DFT results

Crystal, Space group, Case, Method, Remark, Result, experiment
hexagonal BaTiO3, "P6_3/mmc, No. 194", "Cr at the Ti position (Cr_Ti) (site 1 of 2), 1 in 6", N12-SX, doubtful, theoretical maximum gap around the Fermi energy 1.978 eV, "undoped BaTiO3 (perovskite, P4mm): band gap 3.3 eV (approximate)"
K2GeCl6, "I4/m, No. 87", -, hybrid DFT (HSE06), doubtful, theoretical maximum gap around the Fermi energy 3.394 eV, -
YScPd, "P-62m, No. 189", "(10-10) slab, 12.2 Å film", hybrid DFT (HSE06), -, work function 2.77 eV, -
WNi6Ga, "P4/mmm, No. 123", "Al at the Ga position (Al_Ga), 1 in 4", DFT-PBEsol, -, ΔE_sub -0.45 eV, -
Cd2HgZnS4, "Pmm2, No. 25", "neutral Hg-on-Zn antisite defect (Hg_Zn), 32-atom cell, from the pure elements", PET-OMAD-S (machine-learned potential), -, E_form 1.26 eV, -
AgSO4, P-1, "P substituting for S, 1 in 6", r2SCAN+rVV10, -, density of states within about 0.4 eV of the Fermi energy 0.296 states/eV per atom, -
AuAg4In, "C2/m, No. 12", "(100) slab, 4.3 Å film", DFT (r2SCAN), -, surface formation energy 0.99 J/m², -
LaRhGa3, I4mm, -, DFT (r2SCAN), -, density of states within about 0.4 eV of the Fermi energy 0.539 states/eV per atom, -